Formula & System & Theory & Remark & Result \\
\hline
low-cristobalite SiO$_2$(101) (single-silanol coverage: 4.9 nm⁻²) & band of the O-H stretch of OH bonded to Zn (one mode per cell) at the reacting site before the step Zn-O-H* + HfCl4 → Zn-O-HfCl3* + HCl (earlier: ZnMe2 binds at O-H and loses Me as CH4, then H2O replaces the grafted group's Me with OH, releasing CH4), cell area 1.6 nm² & PBEsol & - & avg. bond length (stretching bonds) 0.971 angstrom \\
amorphous oxide with a metal composition of In:Ga:Zn = 2:3:1 & O atom (bonded to 2 Ga and 1 Zn at 1.84 to 1.90 Å), undefected host, quenched structure no. 5 & LAK on r2SCAN geometries & such values missed their lab check; a learned potential made the glass & ¹⁷O quadrupole coupling constant (C_Q) 5.10 MHz \\
reaction Rh(hfac)(CO)2* → Rh(hfac)(CO)* + CO* on Rh(211) precovered with 1.1 hfac per nm² & 1.78 nm² cell, hfac: hexafluoroacetylacetonate & harmonic transition-state theory on r2SCAN+rVV10//rev-vdW-DF2 & the same calculation in rev-vdW-DF2 missed its lab check on clean surfaces' barriers; the slab's lower magnetic state isn't used; may be too fast, as any rise to the separated fragments isn't counted & log10 of the forward rate constant in s⁻¹ at 200 °C 11.8; log10 of the forward rate constant in s⁻¹ at 300 °C 12.0; log10 of the forward rate constant in s⁻¹ at 400 °C 12.2; log10(s$_r$) at 300 °C, with s$_r$ the reactive sticking coefficient without blocking by the layer 0.0 \\
amorphous oxide with a metal composition of In:Ga:Zn = 2:1:3 & O atom (bonded to 1 In and 3 Zn; to 4 Zn without the defect; 2.72 Å from the defect) at interstitial H (charge +1; as a hydroxyl; nearest metals Zn at 2.4 Å, Ga at 2.4 Å, In at 2.4 Å, Zn at 2.6 Å and In at 2.7 Å) & r2SCAN & such values missed their lab check; a learned potential made the glass; includes a lasting rearrangement of the glass & ¹⁷O quadrupole coupling constant (C_Q) -2.88 MHz; quadrupolar asymmetry 0.10 \\
pristine (111) facet of Pt & ordered monolayer of the sulfonic acid C8H18O3S (R-SO3H → RSO3* + ½ H2, R = octyl), coverage 5 molecules nm⁻², 1 per surface cell & rev-vdW-DF2 & this kind of calculation missed its lab check; such tilts were far too large; includes a rearrangement of the surface & polar angle of the tail axis measured from the substrate normal 33 degrees \\
manganese segregated at the Mo(110)∥TiN(001) coincidence interface & areal solute density 1/0.84 nm⁻², commensurate 12:10 surface cells, θ = 26.2°, ε(TiN) = -1.9%, -4.1% & PBEsol & not checked against measurements; an idealized interface, with no sites tried inside the TiN & E$_{seg}$ at the most favorable segregation site, relative to a substitutional site in bulk Mo (negative if bound) -0.40 eV \\
4H-SiC & C-site vacancy neighboring S substituting for C, 4H polytype, charge +1, spin 1/2, on the hexagonal site of C and the quasi-cubic site of C, about Cs symmetry, nucleus: C with 4 Si at 1.87 to 1.90 Å, 1.88 Å from the atom with the most spin, mean of 2 alike & HSE06 & - & ¹³C isotropic hyperfine parameter a$_{iso}$ 24.5 MHz; dipolar ¹³C hyperfine coupling constant T (A∥ = a$_{iso}$ + 2T) 7.34 MHz; spin density integrated over the atom's Voronoi cell 0.069 electrons; PAW-sphere s spin population of the atom 0.005 electrons; l = 1 component of the spin population in the atom's PAW sphere 0.038 electrons \\
overall reaction MoBr$_4$(g) + 10/3 SiH$_3$N(CH$_3$)$_2$(g) -> MoSi$_2$(s) + 4/3 SiBr$_3$N(CH$_3$)$_2$(g) + 2 CH$_3$NCH$_2$(g) + 6 H$_2$(g) & - & rev-vdW-DF2 & this method missed its lab check, putting depositions too far uphill & electronic reaction energy ΔE$_r$ -1.45 eV; Gibbs free energy of reaction at 200 °C and 1 bar partial pressure of each gas -4.43 eV; Gibbs free energy of reaction at 300 °C and 1 bar partial pressure of each gas -4.94 eV; Gibbs free energy of reaction at 400 °C and 1 bar partial pressure of each gas -5.47 eV \\